First-principles data

AuGa2In (space group P4/mmm) / HSE06 / formation energy 0.0 eV/atom
ordered Mg0.4Cd0.6Se0.6Te0.4 (space group R3m), -2.4% strain applied along the [0001] axis / r2SCAN / computed minimum vertical band gap 0.933 eV
CuSiSbS (space group R3m) / PBEsol / K0 70 GPa
ordered Al0.5Ga0.5P0.5Sb0.5 (space group Pmc21) / PBEsol / formation energy -0.2 eV/atom
PbSnSeS (space group C2/m) / PBEsol / K0 57 GPa
GeLaRu2Si (space group I4mm), in the LaCo2GeSi lattice / PBEsol / electron-phonon resistivity at 300 K 19 uOhm cm
O3W (space group P4/nmm), shear strain of +4.5% between the [001] and [110] directions / r2SCAN (remark: without LO-TO splitting) / ω_max(Γ) 1055 1/cm
BrCl5GeRbTl (space group Imm2) / MVS / harmonic average of the effective mass of holes over crystal directions 1.378 m0
In2Si2Te3S3 (space group Cm) / r2SCAN+D3(BJ) / atomic volume 27 A^3/atom
P2ScZr (space group P4/mmm) / HSE06 / atomic volume 18 A^3/atom
F4Tl2V (space group I4/mmm) / PET-OMat-S (machine-learned potential) / Voigt–Reuss–Hill shear modulus 8.74 GPa / VRH Young's modulus 24.49 GPa / second-order elastic constant C11 92.77 GPa / second-order elastic constant C12 22.78 GPa / second-order elastic constant C13 24.42 GPa / second-order elastic constant C33 52.78 GPa
Cd3In3P3Se2S (space group Cm) / HSE06 / atomic volume 27 A^3/atom
Y3BiO (space group Pm-3m) / r2SCAN / D(E) averaged from about 0.4 eV below to about 0.4 eV above EF 0.954 states/eV per atom / max. Γ phonon freq. (computed cell) 336.1 1/cm
Co3Ni2Pd (space group P-6m2), -0.5% biaxial strain parallel to (11-20) / PET-OMat-S (machine-learned potential) / lowest q = 0 optical phonon frequency ν_opt (minus sign if imaginary) 69.55 1/cm
ordered BaGa0.5Al0.5 (space group R3m), +1.5% biaxial strain parallel to (0001) / SCAN (remark: doubtful) / average vF 2.544 10⁵ m/s
CuGe2La2Pd (space group P-6m2), pressurized to 1.5 GPa / MACE-MPA-0 (machine-learned potential) (remark: without LO-TO splitting) / ω_max(Γ) 195 1/cm
ordered In0.25Al0.25Ga0.5Te0.25Se0.75 (space group Cm), +1.6% biaxial strain parallel to (100) / LDA / computed minimum vertical band gap 0.354 eV
I3PZn3 (space group Pm), -3.6% strain applied along the [100] axis / r2SCAN+D4 / lowest q = 0 optical phonon frequency ν_opt (minus sign if imaginary) 37.48 1/cm / mean high-frequency relative permittivity 5.516 / long-wavelength index of refraction (isotropic average) 2.349
In2Ga2AlN5 (space group I-4m2) / PBEsol / second-order elastic constant C13 136.0 GPa / second-order elastic constant C33 230.4 GPa / second-order elastic constant C44 112.0 GPa / VRH Poisson's ratio 0.292 / Vickers hardness (empirical model) 12.15 GPa / longitudinal acoustic velocity (polycrystalline average) 6.707 km/s
BiOSbSr4 (space group I4mm) / r2SCAN+D3(BJ) / harmonic average of the effective mass of holes over crystal directions 0.292 m0
MgNi2P2Y (space group P-3m1) / HSEsol / D(E) averaged from about 0.2 eV below to about 0.2 eV above EF 0.240 states/eV per atom
AlNbNi2 (space group P4/mmm) / AM05 / atomic volume 13 A^3/atom
Co2ScTi (space group I4/mmm) / vdW-DF-C09 / total magnetic moment per atom 0.2 μB per atom
Cu2NiSiO4 (space group P2/m), +0.8% uniaxial strain along [001] / MACE-MPA-0 (machine-learned potential) (remark: without LO-TO splitting) / ω_max(Γ) 708 1/cm
HfN3NbTi (space group I4mm) / SevenNet-0 (machine-learned potential) (remark: without LO-TO splitting) / ω_max(Γ) 631 1/cm
CuIn2PSe2 (space group I-4m2) / r2SCAN / formation energy -0.5 eV/atom
BN2Sc (space group R3m) / MACE-MPA-0 (machine-learned potential) (remark: without LO-TO splitting) / ω_max(Γ) 1025 1/cm
PbHg2ZnS4 (space group R3m) / SCAN+rVV10 / computed energy gap 0.6 eV
Ga2LaNi2 (space group I4/mmm) / HSE06 / lowest q = 0 optical phonon frequency ν_opt (minus sign if imaginary) 46.13 1/cm
Se2TlY (space group P63/mmc), -2% biaxial strain parallel to (0001) / r2SCAN / lowest q = 0 optical phonon frequency ν_opt (minus sign if imaginary) 34.05 1/cm / mean high-frequency relative permittivity 7.431 / long-wavelength index of refraction (isotropic average) 2.726 / refractive index difference ne − no 0.182
ordered Cs0.5Rb0.5CaAs (space group P4mm) / v2-sregTM / electron effective mass m* 0.25 m0
InGa4AlSb6 (space group P3m1), -3% uniaxial strain along [11-20] / HSEsol / computed energy gap 0.3 eV